We ran a study of an altermagnet's splitting in HSE06 (with r2SCAN's k-mesh correction) on Sr2NiH5 [Pmn21] (remark: from a coarse k-mesh) and found that its average altermagnetic spin splitting (HSE06) is 0.049 eV. When Rb2CaMgI6 [Fm-3m] is calculated with DD-RSH-CAM with spin-orbit coupling, the computed DD-RSH-CAM Eg(min. direct) − Eg(fundamental) is 0.00 eV. We ran HSE06+D3 on Nb3SBr7 [P3m1] and found that its cell volume per atom is 24 Å³/atom. We ran r²SCAN on Ag3CrO4Cl [P4/nmm] and found that its formation energy from the elements is -1.1 eV/atom.